DFT results

B2GP-PLYP-D3(BJ)//ωB97X-D3(BJ) gives the gas-phase ion-pair formation e⁻ + ScEt2(OH) → ScEt(OH)⁺ + C2H5⁻ + e⁻ (remark: not checked against measurements) a thermochemical reaction threshold ΔE(0 K) of 8.77 eV.

HSE06 gives La$_{\mathrm{Bi}}$ in rhombohedral Bi$_{2}$Te$_{3}$ (R$\bar{3}$m) (each chemical potential set to the energy per atom of the pure element) (remark: a hybrid suits this metal reservoir poorly; not checked against measurements) a defect formation enthalpy with the Fermi energy at midgap of -3.55 eV, a stable charge state q at midgap E$_{F}$ of 0.00 e and an E$_{f}$(q = 0, E$_{F}$ = E$_{VBM}$) of -3.55 eV.

transition-state theory on RPBE//r2SCAN+rVV10 predicts that the etch step (*Ge)SiF3 + HF(g) → *GeH + SiF4(g) (HF breaking the last Si-Ge back bond) on slab of Ge(111) whose top-layer atoms are each capped with one H (simulation cell of 1.25 nm²) (remark: r2SCAN+rVV10 missed its lab check on barriers) has a base-10 logarithm of the reaction rate in s⁻¹ per unoccupied site, starting from the gaseous reactant at 1 Torr and 25 °C of -22.7, a base-10 logarithm of the reaction rate in s⁻¹ per unoccupied site, starting from the gaseous reactant at 1 Torr and 250 °C of -11.9 and a base-10 logarithm of the reaction rate in s⁻¹ per unoccupied site, starting from the gaseous reactant at 1 Torr and 600 °C of -6.1.

rev-vdW-DF2 gives atomic Cl adsorbed on Ni/Si-terminated NiSi(111) precovered with 1.9 dmap per nm² (1.54 nm² cell, dmap: 1-dimethylamino-2-propoxide) (remark: the layer has a lower arrangement that the search missed) a Bader net charge Q$_{ads}$ of -0.76 e, a change in work function due to adsorption of 0.13 eV and a wavenumber of the stiffest harmonic adsorbate mode of 285 cm-1.